{"compound": "Ti3Mo3Al2", "space_group": "No. 155", "system": "Pb incorporated on the Mo sublattice (Pb_Mo), 1-in-12 replacement", "method": "PBEsol", "energy of substitution [eV]": 0.83}
{"compound": "UPAs", "space_group": "No. 129", "system": "(1 0 0) surface, slab thickness = 7.6 Å", "method": "PBEsol", "magnetic moment per atom [μB per atom]": 0.31}